Simulation summary

triclinic tungsten molybdenum nitride W2MoN3 (P1), neutral tungsten vacancy (V_W) (site 3 of 3), 36-atom cell / r²SCAN / density of states within about 0.4 eV of the Fermi energy 0.450 states/eV per atom
monoclinic Hf3CuGa3 intermetallic (C2/m), tantalum incorporated on the hafnium sublattice (Ta_Hf) (9-fold site), 8.33% Ta / r²SCAN / density of states within about 0.4 eV of the Fermi energy 0.512 states/eV per atom
tetragonal Ag12InSn3 intermetallic (P4/mmm) / HSEsol / density of states within about 0.4 eV of the Fermi energy 0.279 states/eV per atom
rhombohedral Au2Cu3InSn6 intermetallic (R-3), neutral gold antisite on the copper site (Au_Cu) (next to 1 Au, 1 In and 6 Sn), 24-atom cell / optB86b-vdW / density of states within about 0.4 eV of the Fermi energy 0.382 states/eV per atom
cubic NbCo4Al intermetallic (F-43m), zinc incorporated on the aluminum sublattice (Zn_Al), 1 in 4 / MS0 / density of states within about 0.4 eV of the Fermi energy 0.515 states/eV per atom / near-E_F spin polarization 15.02 % / total magnetic moment per cell 15.18 μB / maximum atom-resolved spin moment 1.057 μB
hexagonal Sc3RhCu2Al3 intermetallic (P-62m) / r²SCAN+rVV10 / density of states within about 0.4 eV of the Fermi energy 0.665 states/eV per atom
L12 MnPt3 (Pm-3m) / DFT-LDA / density of states within about 0.4 eV of the Fermi energy 0.933 states/eV per atom / near-E_F spin polarization 36.52 % / maximum atom-resolved spin moment 3.658 μB [measured: ordered moment 3.6 μB (for Mn)]
hexagonal scandium arsenide Sc5As3 (P63/mcm) / r²SCAN+SOC / density of states within about 0.4 eV of the Fermi energy 0.711 states/eV per atom
monoclinic Ti4CoAl3 intermetallic (Cm), platinum incorporated on the cobalt sublattice (Pt_Co), 1 in 5 / DFT-LDA / density of states within about 0.4 eV of the Fermi energy 0.976 states/eV per atom
La2GaSb4 (P-4m2), neutral B interstitial, 28-atom cell / GGA-PBEsol / density of states within about 0.4 eV of the Fermi energy 0.389 states/eV per atom
NbIr3 (Pm-3m), Mo substituting for Ir, 1 in 24 / GGA-PBEsol / density of states within about 0.4 eV of the Fermi energy 0.482 states/eV per atom
orthorhombic niobium vanadium carbide NbVC (Pnma) / BLYP / density of states within about 0.4 eV of the Fermi energy 0.626 states/eV per atom